reaction Ni(tmeda)Cl2(g) + SiH(CH3)3(g) → Ni(s) + SiCl2(g) + 7/2 C2H2(g) + 2 HCN(g) + 17/2 H2(g), tmeda: tetramethylethylenediamine / r2SCAN+rVV10//rev-vdW-DF2 (remark: this method missed its lab check, putting depositions too far uphill) / electronic contribution to the reaction energy 18.64 eV / Δ<sub>r</sub>G at 200 °C, p<sub>i</sub> = 1 bar for every gas 7.53 eV / Δ<sub>r</sub>G at 300 °C, p<sub>i</sub> = 1 bar for every gas 5.68 eV / Δ<sub>r</sub>G at 400 °C, p<sub>i</sub> = 1 bar for every gas 3.81 eV
reaction Pt(CH3)2(cod)(g) + 10 N2H4(g) → Pt(s) + 10 HCN(g) + 9 H2(g) + 10 NH3(g), cod: 1,5-cyclooctadiene / RPBE//rev-vdW-DF2 (remark: this method missed its lab check, putting depositions too far uphill) / electronic contribution to the reaction energy 0.63 eV / Δ<sub>r</sub>G at 200 °C, p<sub>i</sub> = 1 bar for every gas -14.84 eV / Δ<sub>r</sub>G at 300 °C, p<sub>i</sub> = 1 bar for every gas -17.43 eV / Δ<sub>r</sub>G at 400 °C, p<sub>i</sub> = 1 bar for every gas -20.06 eV
reaction MoH2Cp2(g) + 2 SiH4(g) → MoSi2(s) + 10/3 CH3CCH(g) + 10/3 H2(g) / rev-vdW-DF2 (remark: this method missed its lab check, putting depositions too far uphill) / electronic contribution to the reaction energy 2.51 eV / Δ<sub>r</sub>G at 200 °C, p<sub>i</sub> = 1 bar for every gas -0.29 eV / Δ<sub>r</sub>G at 300 °C, p<sub>i</sub> = 1 bar for every gas -0.86 eV / Δ<sub>r</sub>G at 400 °C, p<sub>i</sub> = 1 bar for every gas -1.44 eV
reaction Co(iPr-dad)2(g) + 2 SiH4(g) → CoSi2(s) + 2 iPr-dad(g) + 4 H2(g), iPr-dad: 1,4-diisopropyl-1,4-diazabutadiene / r2SCAN+rVV10//rev-vdW-DF2 (remark: this method missed its lab check, putting depositions too far uphill) / electronic contribution to the reaction energy -0.68 eV / Δ<sub>r</sub>G at 200 °C, p<sub>i</sub> = 1 bar for every gas -2.72 eV / Δ<sub>r</sub>G at 300 °C, p<sub>i</sub> = 1 bar for every gas -3.10 eV / Δ<sub>r</sub>G at 400 °C, p<sub>i</sub> = 1 bar for every gas -3.50 eV
overall deposition reaction TiI4(g) + 4/3 NH3(g) → TiN(s) + 1/6 N2(g) + 4 HI(g) / RPBE//rev-vdW-DF2 (remark: this method missed its lab check, putting depositions too far uphill) / electronic contribution to the reaction energy 2.41 eV / Δ<sub>r</sub>G at 200 °C, p<sub>i</sub> = 1 bar for every gas 0.89 eV / Δ<sub>r</sub>G at 300 °C, p<sub>i</sub> = 1 bar for every gas 0.68 eV / Δ<sub>r</sub>G at 400 °C, p<sub>i</sub> = 1 bar for every gas 0.47 eV
reaction 73/5 CuAl(s) + Cu(P(CH3)3)(acac)(g) → 26/15 Cu9Al4(s) + 2/3 Al2O3(s) + 4/3 Al4C3(s) + AlP(s) + 4 CH4(g), acac: acetylacetonate / optB88-vdW//rev-vdW-DF2 (remark: this method missed its lab check, putting depositions too far uphill) / electronic contribution to the reaction energy -11.42 eV / Δ<sub>r</sub>G at 200 °C, p<sub>i</sub> = 1 bar for every gas -12.92 eV / Δ<sub>r</sub>G at 300 °C, p<sub>i</sub> = 1 bar for every gas -13.16 eV / Δ<sub>r</sub>G at 400 °C, p<sub>i</sub> = 1 bar for every gas -13.41 eV
reaction Mo2N(s) + MoO2Br2(g) → MoBr2(s) + MoO2(s) + MoN(s) / RPBE//rev-vdW-DF2 (remark: this method missed its lab check, putting depositions too far uphill) / electronic contribution to the reaction energy -0.66 eV / Δ<sub>r</sub>G at 200 °C, p<sub>i</sub> = 1 bar for every gas 0.60 eV / Δ<sub>r</sub>G at 300 °C, p<sub>i</sub> = 1 bar for every gas 0.85 eV / Δ<sub>r</sub>G at 400 °C, p<sub>i</sub> = 1 bar for every gas 1.10 eV
reaction Co(Me-amd)2(g) → Co(s) + 2 C2H4(g) + 4 HCN(g) + 3 H2(g), Me-amd: N,N'-dimethylacetamidinate / rev-vdW-DF2 (remark: this method missed its lab check, putting depositions too far uphill) / electronic contribution to the reaction energy 6.91 eV / Δ<sub>r</sub>G at 200 °C, p<sub>i</sub> = 1 bar for every gas 0.45 eV / Δ<sub>r</sub>G at 300 °C, p<sub>i</sub> = 1 bar for every gas -0.66 eV / Δ<sub>r</sub>G at 400 °C, p<sub>i</sub> = 1 bar for every gas -1.78 eV
MoCl<sub>5</sub> + 5/8 Si<sub>2</sub>H<sub>6</sub> → Mo + 5/4 SiCl<sub>4</sub> + 15/8 H<sub>2</sub> (solid Mo, all other species gaseous) / RPBE//rev-vdW-DF2 (remark: this method missed its lab check, putting depositions too far uphill) / electronic contribution to the reaction energy -3.02 eV / Δ<sub>r</sub>G at 200 °C, p<sub>i</sub> = 1 bar for every gas -3.66 eV / Δ<sub>r</sub>G at 300 °C, p<sub>i</sub> = 1 bar for every gas -3.78 eV / Δ<sub>r</sub>G at 400 °C, p<sub>i</sub> = 1 bar for every gas -3.90 eV
the reaction 5 Mo(C6H6)2(g) + 3 SiH3CH3(g) → Mo5Si3(s) + 21/2 C6H6(g) + 15/2 H2(g) / rev-vdW-DF2 (remark: this method missed its lab check, putting depositions too far uphill) / electronic contribution to the reaction energy -8.57 eV / Δ<sub>r</sub>G at 200 °C, p<sub>i</sub> = 1 bar for every gas -15.33 eV / Δ<sub>r</sub>G at 300 °C, p<sub>i</sub> = 1 bar for every gas -16.61 eV / Δ<sub>r</sub>G at 400 °C, p<sub>i</sub> = 1 bar for every gas -17.89 eV
reaction 5 Ta(CH3)3Cl2(g) + 25/4 N2H4(g) → Ta5N6(s) + 13/4 N2(g) + 15 CH4(g) + 10 HCl(g) / r2SCAN+rVV10//rev-vdW-DF2 (remark: this method missed its lab check, putting depositions too far uphill) / electronic contribution to the reaction energy -19.39 eV / Δ<sub>r</sub>G at 200 °C, p<sub>i</sub> = 1 bar for every gas -29.74 eV / Δ<sub>r</sub>G at 300 °C, p<sub>i</sub> = 1 bar for every gas -31.53 eV / Δ<sub>r</sub>G at 400 °C, p<sub>i</sub> = 1 bar for every gas -33.29 eV
reaction 5 AlH3(N(CH3)3)(g) + 2 NiCp(NO)(g) → Ni2Al3(s) + 2 AlCp(g) + 5 N(CH3)3(g) + 5/2 H2(g) + 2 NH3(g) + 2 H2O(g) / optB88-vdW//rev-vdW-DF2 (remark: this method missed its lab check, putting depositions too far uphill) / electronic contribution to the reaction energy -7.18 eV / Δ<sub>r</sub>G at 200 °C, p<sub>i</sub> = 1 bar for every gas -10.63 eV / Δ<sub>r</sub>G at 300 °C, p<sub>i</sub> = 1 bar for every gas -11.45 eV / Δ<sub>r</sub>G at 400 °C, p<sub>i</sub> = 1 bar for every gas -12.28 eV
the reaction 1/2 [Al(CH3)2Cl]2(g) + 1/4 [CuCl]4(g) → Cu(s) + Al(CH3)Cl2(g) + CH3(g) / RPBE//rev-vdW-DF2 (remark: this method missed its lab check, putting depositions too far uphill) / electronic contribution to the reaction energy 1.24 eV / Δ<sub>r</sub>G at 200 °C, p<sub>i</sub> = 1 bar for every gas 0.24 eV / Δ<sub>r</sub>G at 300 °C, p<sub>i</sub> = 1 bar for every gas 0.06 eV / Δ<sub>r</sub>G at 400 °C, p<sub>i</sub> = 1 bar for every gas -0.12 eV
reaction RhCp(CO)2(g) + 29/2 O3(g) → Rh(s) + 7 CO2(g) + 29/2 O2(g) + 5/2 H2O(g) / r2SCAN+rVV10//rev-vdW-DF2 (remark: this method missed its lab check, putting depositions too far uphill) / electronic contribution to the reaction energy -57.36 eV / Δ<sub>r</sub>G at 200 °C, p<sub>i</sub> = 1 bar for every gas -62.66 eV / Δ<sub>r</sub>G at 300 °C, p<sub>i</sub> = 1 bar for every gas -63.84 eV / Δ<sub>r</sub>G at 400 °C, p<sub>i</sub> = 1 bar for every gas -64.98 eV
reaction Ru(acac)3(g) + 1/2 H2(g) → Ru(s) + Hacac(g) + 2 CH2CO(g) + 5/2 C2H4(g) + CO2(g), Hacac: acetylacetone (enol), acac: acetylacetonate / rev-vdW-DF2 (remark: this method missed its lab check, putting depositions too far uphill) / electronic contribution to the reaction energy 3.83 eV / Δ<sub>r</sub>G at 200 °C, p<sub>i</sub> = 1 bar for every gas -0.58 eV / Δ<sub>r</sub>G at 300 °C, p<sub>i</sub> = 1 bar for every gas -1.42 eV / Δ<sub>r</sub>G at 400 °C, p<sub>i</sub> = 1 bar for every gas -2.24 eV
reaction 65/3 CuAl2(s) + Cu(hfac)(cod)(g) → 2/3 Al2O3(s) + 13/3 Al4C3(s) + 2 AlF3(s) + 68/3 CuAl(s) + 13/2 H2(g), cod: 1,5-cyclooctadiene, hfac: hexafluoroacetylacetonate / optB88-vdW//rev-vdW-DF2 (remark: this method missed its lab check, putting depositions too far uphill) / electronic contribution to the reaction energy -32.49 eV / Δ<sub>r</sub>G at 200 °C, p<sub>i</sub> = 1 bar for every gas -35.37 eV / Δ<sub>r</sub>G at 300 °C, p<sub>i</sub> = 1 bar for every gas -35.60 eV / Δ<sub>r</sub>G at 400 °C, p<sub>i</sub> = 1 bar for every gas -35.85 eV
reaction Ni(iPr-dad)2(g) + Al(C2H5)3(g) → NiAl(s) + 2 iPr-dad(g) + 3/2 C2H4(g) + 3/2 C2H6(g), iPr-dad: 1,4-diisopropyl-1,4-diazabutadiene / RPBE//rev-vdW-DF2 (remark: this method missed its lab check, putting depositions too far uphill) / electronic contribution to the reaction energy -1.66 eV / Δ<sub>r</sub>G at 200 °C, p<sub>i</sub> = 1 bar for every gas -4.02 eV / Δ<sub>r</sub>G at 300 °C, p<sub>i</sub> = 1 bar for every gas -4.48 eV / Δ<sub>r</sub>G at 400 °C, p<sub>i</sub> = 1 bar for every gas -4.93 eV
reaction 10 HfCp2Cl2(g) + 2 Si2Cl6(g) + 57/2 H2(g) → Hf5Si4(s) + 5 HfCl4(g) + 85/2 C2H2(g) + 15 CH4(g) + 12 HCl(g) / rev-vdW-DF2 (remark: this method missed its lab check, putting depositions too far uphill) / electronic contribution to the reaction energy 97.83 eV / Δ<sub>r</sub>G at 200 °C, p<sub>i</sub> = 1 bar for every gas 66.15 eV / Δ<sub>r</sub>G at 300 °C, p<sub>i</sub> = 1 bar for every gas 59.75 eV / Δ<sub>r</sub>G at 400 °C, p<sub>i</sub> = 1 bar for every gas 53.39 eV
reaction IrCl(CO)3(g) + Zn(C2H5)2(g) → Ir(s) + Zn(C2H5)Cl(g) + 1/2 C2H4(g) + 1/2 C2H6(g) + 3 CO(g) / RPBE//rev-vdW-DF2 (remark: this method missed its lab check, putting depositions too far uphill) / electronic contribution to the reaction energy 1.03 eV / Δ<sub>r</sub>G at 200 °C, p<sub>i</sub> = 1 bar for every gas -1.08 eV / Δ<sub>r</sub>G at 300 °C, p<sub>i</sub> = 1 bar for every gas -1.49 eV / Δ<sub>r</sub>G at 400 °C, p<sub>i</sub> = 1 bar for every gas -1.88 eV
reaction 4 Zn(C2H5)2(g) + WOF4(g) → W(s) + 4 Zn(C2H5)F(g) + 7/2 C2H4(g) + CO(g) + 3 H2(g) / r2SCAN+rVV10//rev-vdW-DF2 (remark: this method missed its lab check, putting depositions too far uphill) / electronic contribution to the reaction energy 5.83 eV / Δ<sub>r</sub>G at 200 °C, p<sub>i</sub> = 1 bar for every gas 0.81 eV / Δ<sub>r</sub>G at 300 °C, p<sub>i</sub> = 1 bar for every gas -0.07 eV / Δ<sub>r</sub>G at 400 °C, p<sub>i</sub> = 1 bar for every gas -0.94 eV
reaction 6 AlH3(N(CH3)3)(g) + 1/3 Ru3(CO)12(g) → RuAl6(s) + 6 N(CH3)3(g) + 4 CO(g) + 9 H2(g) / optB88-vdW//rev-vdW-DF2 (remark: this method missed its lab check, putting depositions too far uphill) / electronic contribution to the reaction energy 2.19 eV / Δ<sub>r</sub>G at 200 °C, p<sub>i</sub> = 1 bar for every gas -6.00 eV / Δ<sub>r</sub>G at 300 °C, p<sub>i</sub> = 1 bar for every gas -7.58 eV / Δ<sub>r</sub>G at 400 °C, p<sub>i</sub> = 1 bar for every gas -9.16 eV
reaction 2 Ni(dmap)2(g) + SiH3CH3(g) → Ni2Si(s) + 2 Hdmap(g) + 2 CH3N(CH3)CH2C(CH3)O(g) + 3/2 H2(g) + CH3(g), Hdmap: 1-dimethylamino-2-propanol, dmap: 1-dimethylamino-2-propoxide / r2SCAN+rVV10//rev-vdW-DF2 (remark: this method missed its lab check, putting depositions too far uphill) / electronic contribution to the reaction energy 1.03 eV / Δ<sub>r</sub>G at 200 °C, p<sub>i</sub> = 1 bar for every gas -2.51 eV / Δ<sub>r</sub>G at 300 °C, p<sub>i</sub> = 1 bar for every gas -3.18 eV / Δ<sub>r</sub>G at 400 °C, p<sub>i</sub> = 1 bar for every gas -3.85 eV
the reaction Ti(N(CH3)2)3Cp(g) + 6 H2(g) → Ti(s) + 3 HCN(g) + 8 CH4(g) / rev-vdW-DF2 (remark: this method missed its lab check, putting depositions too far uphill) / electronic contribution to the reaction energy 0.27 eV / Δ<sub>r</sub>G at 200 °C, p<sub>i</sub> = 1 bar for every gas -2.75 eV / Δ<sub>r</sub>G at 300 °C, p<sub>i</sub> = 1 bar for every gas -3.45 eV / Δ<sub>r</sub>G at 400 °C, p<sub>i</sub> = 1 bar for every gas -4.13 eV
the reaction Cu(hfac)(cod)(g) + 2 Al(C2H5)3(g) → CuAl2(s) + cod(g) + 3/5 CHCCHCCF2(g) + 6 C2H4(g) + 2 CO(g) + 1/2 H2(g) + 24/5 HF(g), cod: 1,5-cyclooctadiene, hfac: hexafluoroacetylacetonate / rev-vdW-DF2 (remark: this method missed its lab check, putting depositions too far uphill) / electronic contribution to the reaction energy 7.28 eV / Δ<sub>r</sub>G at 200 °C, p<sub>i</sub> = 1 bar for every gas -1.92 eV / Δ<sub>r</sub>G at 300 °C, p<sub>i</sub> = 1 bar for every gas -3.66 eV / Δ<sub>r</sub>G at 400 °C, p<sub>i</sub> = 1 bar for every gas -5.39 eV
reaction Co(iPr-dad)2(g) + 3/2 Al(CH3)2Cl(g) → CoAl(s) + 1/2 AlCl3(g) + 13/6 CH3CHCH2(g) + 5/2 C2H4(g) + 4 HCN(g) + 7/2 CH4(g), iPr-dad: 1,4-diisopropyl-1,4-diazabutadiene / RPBE//rev-vdW-DF2 (remark: this method missed its lab check, putting depositions too far uphill) / electronic contribution to the reaction energy 2.89 eV / Δ<sub>r</sub>G at 200 °C, p<sub>i</sub> = 1 bar for every gas -5.33 eV / Δ<sub>r</sub>G at 300 °C, p<sub>i</sub> = 1 bar for every gas -6.87 eV / Δ<sub>r</sub>G at 400 °C, p<sub>i</sub> = 1 bar for every gas -8.39 eV
the reaction 5 Ti(C6H6)2(g) + 3 SiH3N(CH3)2(g) → Ti5Si3(s) + 10 C6H6(g) + 3 CH3NCH2(g) + 6 H2(g) / RPBE//rev-vdW-DF2 (remark: this method missed its lab check, putting depositions too far uphill) / electronic contribution to the reaction energy -4.71 eV / Δ<sub>r</sub>G at 200 °C, p<sub>i</sub> = 1 bar for every gas -12.02 eV / Δ<sub>r</sub>G at 300 °C, p<sub>i</sub> = 1 bar for every gas -13.42 eV / Δ<sub>r</sub>G at 400 °C, p<sub>i</sub> = 1 bar for every gas -14.81 eV
reaction Al(CH3CH(CH2)CH3)3(g) + Ru(tmm)(CO)3(g) → RuAl(s) + 3 CH3C(CH2)CH3(g) + 4/3 CH3CCH(g) + 3 CO(g) + 11/6 H2(g), tmm: trimethylenemethane / rev-vdW-DF2 (remark: this method missed its lab check, putting depositions too far uphill) / electronic contribution to the reaction energy 5.25 eV / Δ<sub>r</sub>G at 200 °C, p<sub>i</sub> = 1 bar for every gas -0.64 eV / Δ<sub>r</sub>G at 300 °C, p<sub>i</sub> = 1 bar for every gas -1.71 eV / Δ<sub>r</sub>G at 400 °C, p<sub>i</sub> = 1 bar for every gas -2.77 eV
the reaction Zr(CH3O)(MeCp)2(CH3)(g) + 2 SiHCl3(g) + H2(g) → ZrSi2(s) + MeCpH(g) + cyclo[C(CH2)CHCHCHCH](g) + 1/2 C2H4(g) + HCHO(g) + 6 HCl(g), MeCpH: 1-methylcyclopentadiene / optB88-vdW//rev-vdW-DF2 (remark: this method missed its lab check, putting depositions too far uphill) / electronic contribution to the reaction energy 9.58 eV / Δ<sub>r</sub>G at 200 °C, p<sub>i</sub> = 1 bar for every gas 5.41 eV / Δ<sub>r</sub>G at 300 °C, p<sub>i</sub> = 1 bar for every gas 4.63 eV / Δ<sub>r</sub>G at 400 °C, p<sub>i</sub> = 1 bar for every gas 3.86 eV
reaction MoCl5(g) + H2(g) + NH3(g) → MoN(s) + 5 HCl(g) / rev-vdW-DF2 (remark: this method missed its lab check, putting depositions too far uphill) / electronic contribution to the reaction energy 0.37 eV / Δ<sub>r</sub>G at 200 °C, p<sub>i</sub> = 1 bar for every gas -1.06 eV / Δ<sub>r</sub>G at 300 °C, p<sub>i</sub> = 1 bar for every gas -1.30 eV / Δ<sub>r</sub>G at 400 °C, p<sub>i</sub> = 1 bar for every gas -1.53 eV